DFT results

formula, symmetry, case, measured, theory, remark, result
HfZrO4, P21212, -, -, LAK, -, reciprocal of the direction-averaged inverse hole effective mass 2.655 m_e
NbMoS2Se2, "P3m1, no. 156", -, -, optB88-vdW, -, DOS within ~0.2 eV of E_F 0.489 states/eV per atom
ZrTa2C3, "C2/m, no. 12", -, -, GGA-PBE, -, ΔH_f -0.77 eV atom⁻¹
aluminum antimonide (AlSb), -, "+3% biaxial strain in the (001) plane, other dimensions held", -, SevenNet-0 (machine-learned potential), -, total energy per atom referenced to zero strain 17.13 meV/atom; average in-plane stress (tensile positive) 2.845 GPa
V3WO8, "P2/m, no. 10", -, -, GGA-PBEsol, doubtful, maximum site-projected spin moment 1.347 Bohr magnetons
gamma-TaNO, -, +1.6% uniaxial strain along [100], -, RPBE, -, reciprocal of the direction-averaged inverse hole effective mass 1.154 m_e
Ti8N5, "P-4m2, no. 115", -, -, AM05, -, DOS within ~0.4 eV of E_F 0.559 states/eV per atom
Ge3Sn, "P-4m2, no. 115", -1% biaxial strain in the (100) plane, -, GGA-PBEsol, -, DOS within ~0.2 eV of E_F 0.069 states/eV per atom
LaLuAl2O6, "P4/mmm, no. 123", at 2.5 GPa, -, GGA-PBEsol, -, effective mass of electrons 0.48 m_e
rock salt magnesium selenide, "Fm-3m, no. 225", -, -, PET-OMat-S (machine-learned potential), without LO-TO splitting, highest phonon wavenumber at q = 0 (without LO–TO splitting) 177 cm-1
Rb2Mn2NiO4, "C2/c, no. 15", -, -, r²SCAN, -, maximum site-projected spin moment 4.360 Bohr magnetons
cuprite cuprous oxide, -, -, band gap = 2.17 eV (cuprite), RPBE, -, calculated E_g 0.36 eV
nickel(II) hexafluoroantimonate (NiSb2F12), "P-1, no. 2", -, -, mBJ, -, net spin moment 0.13 μB per atom
potassium hexachloropalladate(IV) (K2PdCl6), "Fm-3m, no. 225", -, -, HSE06@PBE, -, calculated E_g 2.40 eV
KFe2S6, "Fd-3m, no. 227", at 8 GPa, -, RPBE, not the ground state, DOS within ~0.4 eV of E_F 0.734 states/eV per atom; spin polarization around the Fermi energy -23.96 %; maximum site-projected spin moment 1.290 Bohr magnetons
NbMo2Si6, "C222, no. 21", -, -, GGA-PBE, -, DOS within ~0.2 eV of E_F 0.295 states/eV per atom
ThPt2Si2, "I4/mmm, no. 139", -, -, AM05, doubtful: it includes the strain energy of another functional's geometry, ΔH_f -1.10 eV atom⁻¹
BaSrCaMgSi2O8, "P3m1, no. 156", +1.5% uniaxial strain along [0001], -, PBE0@PBE, -, calculated minimum direct band gap 7.160 eV
La5Sn3, "P63/mcm, no. 193", +3% biaxial strain in the (10-10) plane, -, LAK, -, DOS within ~0.4 eV of E_F 0.898 states/eV per atom
RuNbO4, "Cmmm, no. 65", +2% biaxial strain in the (001) plane, -, GGA-PBEsol, -, DOS within ~0.2 eV of E_F 0.574 states/eV per atom; spin polarization around the Fermi energy -38.90 %; maximum site-projected spin moment 0.559 Bohr magnetons; total energy per atom referenced to zero strain 1.217 meV/atom; average in-plane stress (tensile positive) 1.433 GPa
Ga2AlAs3, "Imm2, no. 44", +1.5% biaxial strain in the (001) plane, -, PBE+D3(BJ), -, calculated E_g 0.74 eV
Zr3Ag, "Pm-3m, no. 221", -1.5% biaxial strain in the (001) plane, -, r²SCAN, -, calculated E_g 0.00 eV
VHfSi2, "P21/m, no. 11", -, -, PET-MAD-S 1.6 (machine-learned potential), -, volume per atom 15.0 A^3/atom
LaCoAl2, "Cmmm, no. 65", +3% biaxial strain in the (001) plane, -, revTPSS, -, DOS within ~0.2 eV of E_F 0.883 states/eV per atom
SnCSi2O8, "C2, no. 5", -, -, SevenNet-l3i5 (machine-learned potential), -, volume per atom 12.8 A^3/atom
ScAlTa2O8, "P2, no. 3", -, -, SevenNet-l3i5 (machine-learned potential), -, volume per atom 11.2 A^3/atom
Ga4Al3P7, "R3m, no. 160", R3m order with 43% unlike pairs, -, GFN1-xTB (tight binding), -, configurational energy relative to the ordered R3m structure containing 29% unlike pairs -9.848 meV/atom
NiPtF6, R-3, -, "saturation moment per atom = 0.136 μB (LiSbF6 type, 4.2 K, magnetization vs 1/H)", revPBE, -, net spin moment 0.25 μB per atom
simple cubic arsenic, -, -, As (R-3m): Young's modulus = 75.8 GPa, LDA, -, DOS within ~0.2 eV of E_F 0.414 states/eV per atom; average Fermi velocity 16.06 10⁵ m/s; G_H 43.27 GPa; VRH-averaged elastic modulus E 112.7 GPa; energy difference ΔE with respect to the Cmce phase 19.46 meV/atom; Poisson's ratio (Voigt–Reuss–Hill average) 0.302
W2CoPt, Pmm2, -, -, SCAN, -, calculated E_g 0.00 eV
Ti2PtPdSi4, "Pm, no. 6", -1.2% biaxial strain in the (100) plane, -, GGA-PBE, -, volume per atom 15.7 A^3/atom
NbSiC2, "P63mc, no. 186", -, -, MACE-MPA-0 (machine-learned potential), -, volume per atom 12.3 A^3/atom